First-principles data

compound & symmetry & system & theory & remark & result \\
\hline
Li$_{6}$MoO$_{6}$ & R-3 & - & GGA-PBEsol & - & isotropic shear modulus μ (Hill approximation) 46.55 GPa; Young's modulus (Voigt–Reuss–Hill average) 115.3 GPa; stiffness matrix element C11 150.8 GPa; stiffness matrix element C12 46.47 GPa; stiffness matrix element C13 38.42 GPa \\
Rh$_{5}$Co & Cmmm & - & SevenNet-0 (machine-learned potential) & - & isotropic shear modulus μ (Hill approximation) 71.22 GPa; Young's modulus (Voigt–Reuss–Hill average) 195.3 GPa; VRH Poisson's ratio 0.371; longitudinal wave speed c$_{L}$ in a polycrystal 5.476 km/s; transverse elastic wave velocity in the polycrystal 2.478 km/s; Debye temperature from elastic wave velocities 347.8 K \\
wurtzite HgS & P63mc & - & GGA-PBEsol & doubtful: the result may have an error that comes from the set-up or the analysis & isotropic shear modulus μ (Hill approximation) 11.54 GPa; Young's modulus (Voigt–Reuss–Hill average) 32.52 GPa; stiffness matrix element C11 73.87 GPa; stiffness matrix element C12 59.14 GPa \\
AuAg$_{4}$ & I4/mmm & - & PET-MAD-S 1.6 (machine-learned potential) & - & isotropic shear modulus μ (Hill approximation) 28.54 GPa; Young's modulus (Voigt–Reuss–Hill average) 77.52 GPa; stiffness matrix element C11 135.5 GPa; stiffness matrix element C12 58.52 GPa; stiffness matrix element C13 79.85 GPa; stiffness matrix element C33 112.2 GPa \\
Ta$_{7}$Ir & Pm-3 & - & SevenNet-0 (machine-learned potential) & - & isotropic shear modulus μ (Hill approximation) 53.95 GPa; Young's modulus (Voigt–Reuss–Hill average) 149.5 GPa; stiffness matrix element C11 305.9 GPa; stiffness matrix element C12 174.9 GPa; stiffness matrix element C44 47.38 GPa; VRH Poisson's ratio 0.386 \\
Mg$_{4}$CuGa & I422 & - & PET-OMAD-S (machine-learned potential) & - & isotropic shear modulus μ (Hill approximation) 21.90 GPa; Young's modulus (Voigt–Reuss–Hill average) 57.58 GPa; stiffness matrix element C11 69.62 GPa; stiffness matrix element C12 45.42 GPa; stiffness matrix element C13 37.66 GPa; stiffness matrix element C33 86.10 GPa \\
Ag$_{5}$Al$_{3}$ & P3m1 & - & PET-OMat-S (machine-learned potential) & - & isotropic shear modulus μ (Hill approximation) 21.92 GPa; Young's modulus (Voigt–Reuss–Hill average) 60.46 GPa; stiffness matrix element C11 107.9 GPa; stiffness matrix element C12 72.59 GPa; stiffness matrix element C13 61.26 GPa; stiffness matrix element C33 150.3 GPa \\
LaY$_{3}$Ag$_{2}$ & P4/mmm & - & SevenNet-l3i5 (machine-learned potential) & - & isotropic shear modulus μ (Hill approximation) 16.51 GPa; Young's modulus (Voigt–Reuss–Hill average) 44.31 GPa; stiffness matrix element C11 68.41 GPa; stiffness matrix element C12 33.98 GPa; stiffness matrix element C13 38.67 GPa; stiffness matrix element C33 61.27 GPa \\
C$_{12}$H$_{10}$Cl$_{2}$CdN$_{2}$O$_{4}$ & P-1 & - & SevenNet-l3i5+D3(BJ) (machine-learned potential) & - & isotropic shear modulus μ (Hill approximation) 7.12 GPa; Young's modulus (Voigt–Reuss–Hill average) 19.06 GPa; VRH Poisson's ratio 0.339 \\
SrVI4 & P2/m & - & rev-vdW-DF2 & - & isotropic shear modulus μ (Hill approximation) 8.48 GPa; Young's modulus (Voigt–Reuss–Hill average) 21.50 GPa; maximum local spin moment 2.619 μ_B; VRH Poisson's ratio 0.268 \\
MnRhNiAl & Pmmm & - & SevenNet-0 (machine-learned potential) & doubtful: it relaxed to a cell whose proportions differ from the given one's by over 8% & isotropic shear modulus μ (Hill approximation) 39.91 GPa; Young's modulus (Voigt–Reuss–Hill average) 110.2 GPa; VRH Poisson's ratio 0.381; longitudinal wave speed c$_{L}$ in a polycrystal 5.219 km/s; transverse elastic wave velocity in the polycrystal 2.289 km/s; Debye temperature from elastic wave velocities 325.0 K \\
MoZn$_{12}$ & Im-3 & - & PET-OMat-S (machine-learned potential) & - & isotropic shear modulus μ (Hill approximation) 9.72 GPa; Young's modulus (Voigt–Reuss–Hill average) 28.01 GPa; stiffness matrix element C11 102.8 GPa; stiffness matrix element C12 66.80 GPa; stiffness matrix element C44 6.26 GPa; VRH Poisson's ratio 0.441 \\
In$_{5}$B$_{3}$As$_{5}$Sb$_{3}$ & R3m & - & PET-OMAD-S (machine-learned potential) & - & isotropic shear modulus μ (Hill approximation) 14.10 GPa; Young's modulus (Voigt–Reuss–Hill average) 38.96 GPa; stiffness matrix element C11 58.51 GPa; stiffness matrix element C12 41.96 GPa; stiffness matrix element C13 51.54 GPa; stiffness matrix element C33 130.2 GPa \\
Ag$_{2}$MgSiS$_{2}$Se$_{2}$ & C2 & - & PET-MAD-S 1.6 (machine-learned potential) & - & isotropic shear modulus μ (Hill approximation) 15.81 GPa; Young's modulus (Voigt–Reuss–Hill average) 43.21 GPa; VRH Poisson's ratio 0.366; longitudinal wave speed c$_{L}$ in a polycrystal 4.142 km/s; transverse elastic wave velocity in the polycrystal 1.902 km/s; Debye temperature from elastic wave velocities 223.5 K \\
YMnTiSn$_{2}$ & I-4m2 & - & MACE-MPA-0 (machine-learned potential) & - & isotropic shear modulus μ (Hill approximation) 25.35 GPa; Young's modulus (Voigt–Reuss–Hill average) 67.24 GPa; stiffness matrix element C11 75.90 GPa; stiffness matrix element C12 60.82 GPa; stiffness matrix element C13 47.18 GPa; stiffness matrix element C33 124.9 GPa \\
V$_{6}$AlSn & P3 & - & PET-MAD-S 1.6 (machine-learned potential) & - & isotropic shear modulus μ (Hill approximation) 38.61 GPa; Young's modulus (Voigt–Reuss–Hill average) 106.9 GPa; maximum zone-centre phonon frequency ω$_{max}$ of the modelled cell 382.5 cm^-1; energy difference ΔE with respect to the Pm-3 ordered configuration -8.763 meV per atom; VRH Poisson's ratio 0.385; longitudinal wave speed c$_{L}$ in a polycrystal 5.637 km/s \\
Ga$_{2}$AlAs$_{3}$ & C222 & - & PET-OMat-S (machine-learned potential) & - & isotropic shear modulus μ (Hill approximation) 39.45 GPa; Young's modulus (Voigt–Reuss–Hill average) 97.59 GPa; VRH Poisson's ratio 0.237; empirically predicted hardness H$_{V}$ 5.957 GPa; longitudinal wave speed c$_{L}$ in a polycrystal 5.008 km/s; transverse elastic wave velocity in the polycrystal 2.940 km/s \\
SrVSbO6 & P-1 & P-1 order with 67% unlike pairs & PET-OMat-S (machine-learned potential) & - & isotropic shear modulus μ (Hill approximation) 43.25 GPa; Young's modulus (Voigt–Reuss–Hill average) 111.5 GPa; maximum zone-centre phonon frequency ω$_{max}$ of the modelled cell 853.1 cm^-1; energy difference ΔE with respect to the Cm ordered configuration -1.038 meV per atom; VRH Poisson's ratio 0.289; longitudinal wave speed c$_{L}$ in a polycrystal 5.678 km/s \\
Sc$_{2}$In$_{2}$As$_{3}$F$_{3}$ & C2 & - & PET-MAD-S 1.6+D3(BJ) (machine-learned potential) & - & isotropic shear modulus μ (Hill approximation) 16.87 GPa; Young's modulus (Voigt–Reuss–Hill average) 45.16 GPa; VRH Poisson's ratio 0.339; longitudinal wave speed c$_{L}$ in a polycrystal 3.867 km/s; transverse elastic wave velocity in the polycrystal 1.910 km/s; Debye temperature from elastic wave velocities 229.2 K \\
Sc$_{4}$Rh$_{3}$Cu & P4/mmm & - & MACE-MPA-0 (machine-learned potential) & - & isotropic shear modulus μ (Hill approximation) 49.53 GPa; Young's modulus (Voigt–Reuss–Hill average) 130.2 GPa; stiffness matrix element C11 183.4 GPa; stiffness matrix element C12 83.71 GPa; stiffness matrix element C13 82.39 GPa; stiffness matrix element C33 185.9 GPa \\
VGe$_{2}$ & Pnma & - & MACE-MPA-0 (machine-learned potential) & - & isotropic shear modulus μ (Hill approximation) 88.95 GPa; Young's modulus (Voigt–Reuss–Hill average) 219.9 GPa; VRH Poisson's ratio 0.236; longitudinal wave speed c$_{L}$ in a polycrystal 6.015 km/s; transverse elastic wave velocity in the polycrystal 3.535 km/s; Debye temperature from elastic wave velocities 470.4 K \\
Ca1 N1 O2 Ta1 & No. 99 & - & SevenNet-l3i5 (machine-learned potential) & - & isotropic shear modulus μ (Hill approximation) 44.14 GPa; Young's modulus (Voigt–Reuss–Hill average) 115.7 GPa; stiffness matrix element C11 275.6 GPa; stiffness matrix element C12 80.59 GPa; stiffness matrix element C13 85.89 GPa; stiffness matrix element C33 77.86 GPa \\
Zr2MnIn & P4/mmm & - & GGA-PBEsol & doubtful: differences from other cells or methods may come from unequal k-meshes, smearings or other settings & isotropic shear modulus μ (Hill approximation) 37.40 GPa; Young's modulus (Voigt–Reuss–Hill average) 101.7 GPa; stiffness matrix element C44 31.14 GPa \\
Zn$_{8}$S$_{5}$Se$_{2}$Te & P3m1 & - & PET-OMAD-S (machine-learned potential) & - & isotropic shear modulus μ (Hill approximation) 30.47 GPa; Young's modulus (Voigt–Reuss–Hill average) 79.45 GPa; stiffness matrix element C11 110.4 GPa; stiffness matrix element C12 51.79 GPa; stiffness matrix element C13 39.02 GPa; stiffness matrix element C33 127.1 GPa \\